DFT results

Calculations on the (010) surface of ZrGeO4 (P21/c) (7.0 Å film) with HSE yield a computed Eg^dir of 4.503 eV.
With GGA-PBEsol, we obtain for the (1 0 0) facet of Pb4CdTe5 (lead cadmium telluride) (C2/m) (15.4-Å-thick slab) a computed Eg^dir of 0.578 eV.
With HSE, we obtain for the Cd3HgS2Te2(11-20) surface (P3m1) (10.9-Å-thick slab) a computed Eg^dir of 1.739 eV.
With HSE, we obtain for the (1 1 0) facet of Fr2Se (francium selenide) (Fm-3m) (14.9-Å-thick slab) a computed Eg^dir of 1.934 eV.
Calculations on the (0 1 0) facet of CdZnO2 (cadmium zinc oxide) (Cmc21) (12.6-Å-thick slab) with HSE yield a computed Eg^dir of 1.299 eV.
With HSE, we obtain for the (0 1 0) facet of Cs2AgNbS4 (cesium silver niobium sulfide) (Fddd) (14.1-Å-thick slab) a computed Eg^dir of 2.786 eV.
Calculations on a film with its surfaces parallel to the (001) planes of LiCaAs (lithium calcium arsenide) (around 8 Å in thickness) with HISS yield a computed Eg^dir of 1.341 eV.
Calculations on the (10-11) surface of MgHfO3 (R-3) (8.7 Å film) with HSE yield a computed Eg^dir of 5.346 eV.
With HSE, we obtain for the GaAl3As3Sb(11-20) surface (P3m1) (10.2-Å-thick slab) a computed Eg^dir of 1.834 eV.
With GGA-PBEsol, we obtain for a (100) film of TlHBr2 (about 7 Å thick (on the ordered crystal's own axes), with Cl for the outermost Br) a computed Eg^dir of 2.827 eV.
With r²SCAN, we obtain for the (11-20) surface of KLiHgF6 (P312) (8.1 Å film) (remark: doubtful: the cells may differ in a second way, such as a distortion that only some of them made, so their differences needn't come from the stated change) a computed Eg^dir of 0.162 eV.
With HSE, we obtain for the (0 1 0) facet of dibarium silicate (Ba2SiO4) (P21/m) (14.2-Å-thick slab) a computed Eg^dir of 4.807 eV.
Calculations on the (100) surface of Rb2SrSn2Se4 (C2/m) (7.9 Å film) with HSE yield a computed Eg^dir of 2.115 eV.
With HSE, we obtain for a two-dimensional structure of PbAt2 (P63mc) (2L) a computed Eg^dir of 2.515 eV and a directionally averaged hole effective mass (harmonic mean) of 1.184 m0.
With GGA-PBEsol, we obtain for the AcHO2(1 0 0) surface (P21/m) (13.0-Å-thick slab) a computed Eg^dir of 3.225 eV.
With HSE, we obtain for the (0 1 0) facet of MgZn2Te3 (magnesium zinc telluride) (Cc) (6.6-Å-thick slab) a computed Eg^dir of 2.864 eV.
Calculations on KSrSb (potassium strontium antimonide) (P63/mmc) with r²SCAN yield a computed Eg^dir of 1.048 eV.
With HSE06+D3(BJ), we obtain for a sheet of Sc2Bi2Sb2Te9 (Cm) (1 layer) a computed Eg^dir of 1.556 eV.
With HSE, we obtain for dipotassium ditelluride (KTe) (P63/mmc) a computed Eg^dir of 1.503 eV.
With HSE, we obtain for Mg2CdS3 (magnesium cadmium sulfide) (Fdd2) a computed Eg^dir of 3.567 eV.
With HSEsol, we obtain for a film with its surfaces parallel to the (110) planes of CdSnSb2 (cadmium tin antimonide) (around 14 Å in thickness) a computed Eg^dir of 0.934 eV.
With HSE06+D3(BJ), we obtain for a two-dimensional structure of Sn3Ge2S5Se5 (Cm) (2L) a computed Eg^dir of 0.942 eV.
With HISS, we obtain for a two-dimensional structure of InAlCl6 (indium aluminum chloride) (C2) (4L) a computed Eg^dir of 6.105 eV.
With BEEF-vdW, we obtain for the (100) surface of Ga3N2P (Imm2) (10.2 Å film) a computed Eg^dir of 1.627 eV.
With r²SCAN+rVV10, we obtain for the (11-20) surface of MgPb4S2Se3 (R3m) (6.2 Å film) (remark: doubtful: the cells may differ in a second way, such as a distortion that only some of them made, so their differences needn't come from the stated change) a computed Eg^dir of 0.807 eV.
Calculations on the (11-20) surface of Ga2AlBAs4 (R3m) (5.8 Å film) with sX-LDA yield a computed Eg^dir of 0.500 eV.
With HSE12s, we obtain for the (1 0 0) facet of copper cadmium germanium sulfide (Cu2CdGeS4) (I-42m) (13.6-Å-thick slab) a computed Eg^dir of 1.709 eV. Measurements on bulk Cu2CdGeS4 (wurtz-stannite, Pmn21) find a band gap of 2.0 eV (300 K, average or recommended value).
With WC, we obtain for the (1 0 0) facet of sodium chromate(VI) (Na2CrO4) (I-42m) (5.5-Å-thick slab) a computed Eg^dir of 3.219 eV.
Calculations on the (1 0 0) facet of Rb2NiAs2 (rubidium nickel arsenide) (Cmcm) (6.8-Å-thick slab) with HISS yield a computed Eg^dir of 1.606 eV.
With HSE, we obtain for the (10-10) facet of ScAl5N6 (scandium aluminum nitride) (P31m) (14.3-Å-thick slab) a computed Eg^dir of 4.385 eV.
Calculations on TlSe-type InGaTe2 (I4/mcm) with HSE yield a computed Eg^dir of 0.229 eV.
Calculations on a (10-10) film of PbSnS2 (about 8 Å thick ({211} on the underlying cubic axes)) with HSE yield a computed Eg^dir of 0.787 eV.